ordered TiGe1.5Si0.5 [Pmma, orthorhombic] by r2SCAN → average interband ε₂ between 800 and 2500 nm 29
Sn2Al3NiLa3 [P-62m, hexagonal] by r2SCAN → average interband ε₂ between 800 and 2500 nm 22
SnCo2Sc2 [Cmmm, orthorhombic] by r2SCAN → average interband ε₂ between 800 and 2500 nm 25
ordered Co3Ge0.5Si0.5 [P4/mmm, tetragonal] by r2SCAN → average interband ε₂ between 800 and 2500 nm 12